First-principles data

isolated slab of 6 cation layers cleaved from bulk brookite TiO2 parallel to (001), indexed with a = 9.2 Å, b = 5.4 Å, c = 5.1 Å, clean slab biaxially strained by +2%
functional: PBEsol on r²SCAN+rVV10 geometries
remark: not checked against measurements; these methods wrongly put other TiO2 phases below rutile
energy relative to the bulk rutile (P42/mnm) phase without strain: 233.5 meV per cation
energy of the equally strained crystal that it was cut from relative to the bulk rutile (P42/mnm) phase without strain: -18.9 meV per cation